Computed values

Task: estimate the HSE06 (relaxed in HSE06) result for an O vacancy holding one H in amorphous In-Ga oxide (In:Ga = 1:2) (remark: a learned potential made the glass; not checked against measurements; leaves out levels buried in the valence band; some of its traps are shallow in r2SCAN, and may ionise in a larger cell).
Answer: site-to-site standard deviation of the filled Kohn-Sham defect level, q = -1 0.30 eV

Q: What does DD-PBE0 give for H_i in a-In-Ga-Sn-O (In:Ga:Sn = 4:1:1) (remark: a learned potential made the glass; not checked against measurements; leaves out levels buried in the valence band; some of its traps are shallow in r2SCAN, and may ionise in a larger cell)?
A: The σ over sites of the occupied KS defect-level energy (q = -1, OH beside two trapped electrons) is 0.52 eV.

Q: What does r²SCAN give for one H captured at an O vacancy in the amorphous phase of In2O3 (cells of 150 atoms) (remark: a learned potential made the glass; not checked against measurements; leaves out levels buried in the valence band; some of its traps are shallow in r2SCAN, and may ionise in a larger cell)?
A: The site-to-site standard deviation of the filled Kohn-Sham defect level, q = -1 is 0.19 eV.

Task: estimate the r²SCAN result for H interstitial in an amorphous In-Sc mixed oxide (In:Sc = 5:1 by moles of metal) (remark: a learned potential made the glass; not checked against measurements; leaves out levels buried in the valence band; some of its traps are shallow in r2SCAN, and may ionise in a larger cell).
Answer: σ over sites of the occupied KS defect-level energy (q = -1, OH beside two trapped electrons) 0.23 eV

Task: estimate the HISS result for V_O defect in amorphous In-Al oxide, In/Al = 2/1 (remark: a learned potential made the glass; leaves out levels buried in the valence band; some of its traps are shallow in r2SCAN, and may ionise in a larger cell).
Answer: site-to-site standard deviation of the filled Kohn-Sham defect level, q = 0 0.45 eV